Relaxed structures from a DFT study of these cases:
- P on Si's site with added H near the interface of SiO2 on Si(001) (model 3)
- P on Si's site near the interface of SiO2 on Si(001) (model 3)

They can include metastable forms and reference structures, such as a clean host or a free molecule. Learned potentials proposed many of the starting structures, and made any amorphous part.

A periodic cell (H7O69PSi132, charge +1, net moment 1 μB), relaxed in HSE06:
209
Lattice="10.8886 0 0 0 10.8886 0 0.5359 0.1607 30.0152" pbc="T T T"
O 2.816 8.168 0.181
O 8.312 2.688 0.276
Si 4.394 4.102 0.631
Si 1.662 7.078 0.63
Si 3.932 9.292 0.65
Si 1.283 1.262 0.73
Si 7.241 1.545 0.79
Si 7.455 7.36 0.803
Si 9.141 9.086 0.762
Si 9.426 3.757 0.854
Si 2.825 5.395 1.869
Si 8.317 5.496 1.996
Si 0.086 8.182 1.983
Si 5.575 8.188 1.967
Si 2.815 10.889 1.99
Si 5.658 2.749 2.057
Si 8.292 10.825 2.112
Si 0.043 2.597 2.187
Si 4.218 1.36 3.337
Si 1.489 4.064 3.332
Si 4.219 6.741 3.283
Si 6.968 4.134 3.409
Si 9.712 6.766 3.393
Si 1.446 9.536 3.366
Si 6.838 9.544 3.426
Si 9.627 1.243 3.528
Si 2.849 2.711 4.7
Si 0.16 5.406 4.747
Si 5.549 5.439 4.734
Si 2.843 8.123 4.651
Si 8.273 8.14 4.698
Si 8.283 2.708 4.765
Si 0.133 10.819 4.827
Si 5.523 10.906 4.776
Si 1.496 1.347 6.094
Si 6.909 1.364 6.121
Si 9.676 4.044 6.102
Si 4.197 4.067 6.085
Si 1.512 6.784 6.081
Si 6.923 6.792 6.084
Si 4.164 9.489 6.069
Si 9.619 9.465 6.119
Si 8.29 5.409 7.424
Si 5.546 8.148 7.431
Si 11.005 8.114 7.443
Si 2.825 10.853 7.442
Si 0.133 2.683 7.468
Si 5.55 2.72 7.457
Si 2.849 5.423 7.46
Si 8.273 10.861 7.46
Si 4.188 1.341 8.779
Si 9.651 1.321 8.827
Si 1.495 4.043 8.82
Si 6.933 4.065 8.806
Si 9.651 6.747 8.792
Si 4.208 6.789 8.825
Si 1.459 9.492 8.802
Si 6.89 9.506 8.805
Si 8.264 8.107 10.111
Si 5.518 10.887 10.143
Si 2.866 2.682 10.176
Si 8.275 2.689 10.167
Si 5.585 5.423 10.171
Si 11.005 5.39 10.156
Si 2.827 8.155 10.17
Si 11.006 10.837 10.186
Si 1.518 1.308 11.528
Si 6.873 1.34 11.507
Si 4.245 4.049 11.534
Si 9.648 4.036 11.527
Si 1.49 6.738 11.501
Si 6.923 6.798 11.541
Si 9.596 9.445 11.477
Si 4.16 9.565 11.526
Si 11.04 2.669 12.829
Si 10.931 8.044 12.801
Si 5.542 8.212 12.821
Si 8.182 10.782 12.792
Si 5.583 2.7 12.941
Si 2.9 5.422 12.865
Si 8.302 5.423 12.885
Si 2.839 10.881 12.984
Si 9.58 1.258 14.01
Si 1.344 9.405 14.147
Si 1.541 4.026 14.172
P 6.955 4.129 14.223
Si 4.227 6.887 14.187
Si 9.658 6.739 14.316
Si 6.866 9.486 14.282
Si 4.221 1.386 14.423
Si 8.364 2.711 15.322
Si 10.8 10.736 15.399
Si 2.7 8.074 15.493
Si 11.106 5.343 15.566
Si 5.771 5.807 15.575
Si 8.266 8.14 15.61
Si 3.007 2.967 15.701
Si 5.513 10.794 15.747
O 1.023 0.825 16.106
H 7.351 1.948 16.103
Si 10.041 3.617 16.684
Si 4.266 4.575 16.762
Si 3.869 9.52 16.829
Si 1.802 6.448 16.918
Si 9.37 9.674 16.923
Si 0.771 2.002 17.184
O 2.273 2.626 17.178
Si 6.948 7.087 17.23
O 3.086 5.544 17.401
O 8.251 10.682 17.632
Si 6.747 0.371 17.741
H 3.05 10.442 17.664
O 5.108 3.814 17.935
H 9.601 3.998 18.033
Si 5.381 8.494 18.212
O 10.08 8.874 18.154
O 1.109 7.048 18.264
O 11.157 1.286 18.538
O 6.734 1.811 18.477
Si 6.311 3.344 18.88
O 7.563 4.382 18.856
O 9.561 6.38 18.979
Si 10.652 7.592 18.962
O 5.971 10.154 18.962
Si 7.987 5.951 19.126
O 4.942 7.615 19.509
Si 10.921 1.312 20.129
O 5.737 3.322 20.372
O 11.05 8.145 20.43
O 9.34 1.277 20.523
O 4.652 0.953 20.645
Si 5.642 10.593 20.597
O 0.664 2.688 20.65
O 7.687 6.238 20.7
O 0.681 10.822 20.703
O 3.201 3.044 21.085
Si 4.646 7.771 21.1
Si 4.675 2.472 21.233
O 7.056 10.987 21.193
O 4.939 9.355 21.331
Si 10.912 9.479 21.34
O 1.597 5.082 21.39
O 3.134 7.324 21.414
O 9.322 9.752 21.535
Si 8.599 0.306 21.589
Si 1.72 3.46 21.585
O 5.618 6.896 22.023
Si 7.048 6.155 22.193
Si 2.388 6.173 22.29
O 5.228 2.53 22.744
O 6.907 4.619 22.686
O 0.72 9.252 22.762
O 8.676 0.931 23.055
O 1.385 2.97 23.077
O 3.507 5.326 23.097
O 7.867 6.968 23.321
O 1.433 6.84 23.389
Si 6.172 3.516 23.627
H 1.803 3.376 23.842
Si 0.711 8.166 23.955
O 7.197 2.578 24.439
O 10.11 7.765 24.354
Si 8.062 1.212 24.518
O 5.258 4.309 24.69
Si 3.879 5.136 24.653
Si 8.65 7.237 24.718
O 7.15 10.822 24.949
O 1.46 8.778 25.221
O 2.661 4.26 25.279
O 4.046 6.571 25.349
O 9.31 1.447 25.508
O 8.744 5.835 25.533
O 7.964 8.391 25.63
O 5.443 8.807 25.741
Si 6.877 9.554 25.936
H 2.917 10.676 26.015
O 0.754 2.676 26.167
Si 4.541 7.649 26.45
Si 2.188 9.491 26.476
Si 10.148 2.228 26.644
Si 2.025 3.57 26.604
O 9.355 3.608 26.979
Si 8.983 5.191 27.002
O 3.246 8.393 27.072
O 3.155 2.639 27.273
O 5.346 4.127 27.429
O 6.918 10.165 27.439
O 1.629 4.75 27.618
O 5.393 6.811 27.55
O 1.083 9.947 27.566
O 10.202 6.014 27.706
O 5.362 1.423 27.77
O 7.62 5.379 27.837
O 10.331 1.165 27.859
Si 4.581 2.815 28.008
Si 6.038 5.432 28.116
Si 6.145 0.209 28.516
Si 0.581 5.504 28.583
Si 11.007 10.757 28.58
O 9.912 9.729 29.202
O 1.387 6.69 29.32
O 5.101 10.167 29.332
H 7.705 7.276 29.388
O 7.208 0.905 29.503
O 4.383 3.129 29.585
O 10.892 4.436 29.636
O 5.775 5.337 29.718
H 2.383 2.352 29.766
O 0.935 0.346 29.884

A periodic cell (H7O69PSi132), relaxed in HSE06:
209
Lattice="10.8886 0 0 0 10.8886 0 0.5359 0.1607 30.0152" pbc="T T T"
O 2.832 8.146 0.173
O 8.332 2.669 0.267
Si 4.407 4.099 0.647
Si 1.675 7.062 0.626
Si 3.944 9.272 0.644
Si 1.297 1.23 0.73
Si 9.149 9.067 0.746
Si 7.254 1.535 0.783
Si 9.452 3.732 0.844
Si 7.471 7.334 0.785
Si 2.833 5.38 1.872
Si 5.592 8.161 1.949
Si 8.338 5.47 1.978
Si 0.097 8.165 1.969
Si 2.832 10.863 1.987
Si 5.677 2.733 2.053
Si 8.302 10.802 2.096
Si 0.063 2.571 2.181
Si 4.239 1.333 3.324
Si 1.506 4.036 3.326
Si 4.241 6.716 3.273
Si 6.998 4.103 3.397
Si 9.731 6.738 3.376
Si 1.464 9.505 3.355
Si 6.855 9.513 3.409
Si 9.646 1.209 3.512
Si 2.861 8.092 4.638
Si 2.869 2.678 4.687
Si 0.175 5.375 4.733
Si 5.572 5.401 4.712
Si 8.29 8.105 4.681
Si 8.305 2.67 4.751
Si 0.151 10.784 4.81
Si 5.54 10.872 4.757
Si 1.517 1.308 6.074
Si 6.931 1.32 6.1
Si 4.223 4.03 6.065
Si 9.698 4.004 6.084
Si 1.531 6.748 6.063
Si 6.947 6.742 6.06
Si 9.642 9.425 6.098
Si 4.186 9.454 6.05
Si 0.155 2.641 7.445
Si 5.577 2.679 7.433
Si 2.869 5.383 7.434
Si 8.315 5.365 7.408
Si 0.137 8.074 7.426
Si 5.561 8.088 7.396
Si 2.845 10.815 7.421
Si 8.292 10.811 7.437
Si 4.218 1.295 8.748
Si 9.668 1.278 8.795
Si 1.523 3.999 8.79
Si 6.956 4.022 8.786
Si 4.217 6.749 8.804
Si 9.687 6.694 8.777
Si 6.925 9.413 8.759
Si 1.48 9.453 8.781
Si 2.898 2.648 10.141
Si 8.303 2.644 10.142
Si 11.049 5.342 10.142
Si 5.595 5.381 10.139
Si 8.289 8.029 10.104
Si 5.545 10.784 10.059
Si 2.833 8.108 10.161
Si 11.02 10.796 10.154
Si 6.905 1.211 11.396
Si 9.636 9.378 11.446
Si 1.537 1.277 11.474
Si 4.275 4.008 11.511
Si 9.681 4.003 11.505
Si 1.517 6.687 11.521
Si 6.943 6.706 11.536
Si 4.192 9.511 11.49
Si 8.231 10.726 12.737
Si 5.612 2.55 12.796
Si 11.092 2.646 12.803
Si 10.923 7.975 12.825
Si 5.586 8.17 12.795
Si 8.261 5.267 12.901
Si 2.965 5.396 12.896
Si 2.849 10.85 12.919
Si 9.657 1.188 13.948
P 6.944 3.811 14.087
Si 1.403 9.364 14.104
Si 1.552 4.036 14.178
Si 4.267 6.919 14.227
Si 6.874 9.492 14.232
Si 4.204 1.38 14.327
Si 9.557 6.696 14.325
Si 8.377 2.542 15.288
H 6.914 5.615 15.431
Si 10.893 10.704 15.351
Si 11.075 5.365 15.54
Si 2.783 8.162 15.529
Si 5.561 10.88 15.643
Si 3.058 3.007 15.693
Si 8.213 8.178 15.651
Si 5.656 6.163 15.961
O 1.036 0.851 16.086
Si 10.014 3.605 16.619
Si 7.261 1.169 16.832
Si 9.382 9.762 16.848
Si 4.205 4.659 16.888
Si 1.743 6.537 16.88
Si 3.956 9.662 16.875
Si 0.78 2.027 17.167
O 2.291 2.639 17.15
O 2.93 5.558 17.434
O 8.347 10.94 17.36
Si 6.883 7.441 17.478
H 3.03 10.652 17.487
H 9.474 3.987 17.938
O 6.828 2.11 18.091
O 4.958 3.969 18.151
O 1.023 7.211 18.172
O 9.961 9.012 18.184
O 11.163 1.326 18.535
Si 5.325 8.77 18.506
Si 6.307 3.438 18.85
O 7.472 4.574 18.896
O 9.527 6.467 18.946
Si 10.582 7.707 18.925
Si 7.944 6.115 19.177
O 5.82 10.089 19.34
O 4.747 7.704 19.625
Si 10.909 1.328 20.126
O 5.883 3.06 20.35
O 11.009 8.193 20.406
O 9.328 1.297 20.537
O 0.697 2.68 20.662
O 0.664 10.841 20.708
O 7.748 6.369 20.778
Si 5.589 10.542 20.872
O 4.545 0.869 20.977
O 3.282 3.137 20.973
Si 4.585 7.773 21.236
Si 4.699 2.451 21.26
Si 10.888 9.504 21.344
O 7.01 0.163 21.421
O 1.578 5.061 21.439
Si 8.584 0.349 21.636
Si 1.798 3.442 21.552
O 3.064 7.351 21.571
O 9.306 9.79 21.575
O 4.968 9.285 21.691
O 5.552 6.757 22.029
Si 7.045 6.178 22.223
Si 2.33 6.152 22.366
O 7.013 4.623 22.686
O 5.179 2.681 22.784
O 0.721 9.228 22.751
O 1.572 2.867 23.04
O 8.771 0.985 23.101
O 3.459 5.307 23.158
O 7.777 7.019 23.395
O 1.332 6.781 23.458
Si 6.212 3.578 23.637
H 2.017 3.267 23.792
Si 0.673 8.164 23.959
O 7.187 2.583 24.449
O 10.053 7.839 24.362
Si 8.07 1.228 24.526
O 5.354 4.439 24.706
Si 3.909 5.146 24.688
Si 8.619 7.269 24.752
O 7.158 10.823 24.933
O 1.439 8.77 25.224
O 2.754 4.19 25.32
O 3.995 6.588 25.387
O 9.275 1.45 25.576
O 8.767 5.859 25.551
O 7.946 8.395 25.704
O 5.428 8.823 25.746
Si 6.863 9.573 25.935
H 2.89 10.692 25.974
O 0.745 2.673 26.164
Si 4.522 7.674 26.462
Si 2.171 9.509 26.456
Si 2.019 3.557 26.612
Si 10.144 2.24 26.672
O 9.367 3.63 27.005
Si 8.97 5.205 27.018
O 3.236 8.437 27.084
O 3.097 2.62 27.357
O 5.276 4.141 27.443
O 6.902 10.195 27.432
O 1.072 9.974 27.549
O 1.593 4.779 27.565
O 5.369 6.829 27.567
O 5.34 1.436 27.78
O 7.579 5.365 27.813
O 10.161 6.031 27.768
O 10.344 1.195 27.902
Si 4.546 2.816 28.038
Si 6.003 5.438 28.113
Si 6.132 0.223 28.516
Si 0.574 5.501 28.581
Si 11.006 10.761 28.585
O 9.91 9.722 29.188
O 1.399 6.674 29.317
O 5.101 10.167 29.332
H 7.723 7.248 29.37
O 7.204 0.912 29.495
O 4.386 3.118 29.619
O 10.931 4.403 29.631
O 5.77 5.336 29.721
H 2.391 2.308 29.754
O 0.938 0.308 29.902
